Calculated properties

compound & symmetry & system & functional & remark & result \\
\hline
CdGeI4 & C2/m, no. 12 & - & HSE & - & theoretical smallest direct gap 2.882 eV \\
BiPbAu6 & Pmm2, no. 25 & - & HSE & - & bulk modulus 86 GPa \\
Al2Se3S2 & Cm & - & HSE & - & bulk modulus 17 GPa \\
AlPtLaGe & Cmcm, no. 63 & - & r²SCAN & - & longest distance from Ge to its first shell of neighbours 2.571 Å \\
AuSb & P21/m, no. 11 & - & WC & doubtful: it relaxed to a cell whose proportions differ from the given one's by over 8% & density of states within about 0.2 eV of the Fermi level 0.415 states/eV per atom; mean Fermi velocity 10.01 10⁵ m/s \\
HfIn2MgO6 & R-3, no. 148 & uniaxial strain ε = -1% along [1-100] & r²SCAN & doubtful & hole mass (harmonic mean over directions) 1.639 m_e \\
Mg7Tl & P-6m2 & - & GGA-PBEsol & - & density of states within about 0.2 eV of the Fermi level 0.408 states/eV per atom \\
C32H22CuN8O4S4 & P1 & at 2 GPa & LDA+U & - & theoretical band gap 0.26 eV \\